Calculated properties

DFT (PBE) predicts that RbLuOS (space group R3m) has a compression modulus of 58 GPa.
MACE-MPA-0+D3(BJ) (machine-learned potential) gives ordered GaTe$_{0.75}$S$_{0.25}$ (space group No. 8) a compression modulus of 31 GPa.
MACE-MPA-0+D3(BJ) (machine-learned potential) predicts that ordered Sn$_{0.25}$Si$_{0.25}$Ge$_{0.5}$O$_{2}$ (space group No. 2) has a compression modulus of 257 GPa.
SevenNet-0 (machine-learned potential) gives TlInP$_{2}$S$_{7}$ (space group No. 5) a compression modulus of 7 GPa.